La4HfZrRu2As4O4 (I-42m) by vdW-DF (remark: doubtful: it includes the strain energy of another functional's geometry) → energy of mixing from La2ZrRuAs2O2 and La2HfRuAs2O2 in the P-4m2 structure -0.204 meV/atom